Simulation summary

compound & space group & case & functional & result \\
\hline
Y2HfP3 & P-3m1 & - & AM05 & volume per atom 20.1 Å3/atom \\
AlSCl & #156 & +1% uniaxial strain along [1-100] & HSE06+BSE & binding energy E_b of the lowest-energy direct exciton 0.439 eV; E_opt (first bright exciton) 4.589 eV; refractive index at 589 nm including excitonic effects 2.080 \\